Within r2SCAN+rVV10, Ge3Se4 (P-3) is found to have a theoretical density of 4.77 g/cm^3, a decomposition energy (negative if stable) of 7 meV per atom and a cohesive energy E_c of 3.54 eV/atom.

Co2GeTe5 (Pnma) was studied in r2SCAN+rVV10, where its theoretical density equals 6.98 g/cm^3, its decomposition energy (negative if stable) equals -3 meV per atom, its cohesive energy E_c equals 3.48 eV/atom and its electronic density of states at the Fermi level N(E_F) equals 0.09 per eV per atom.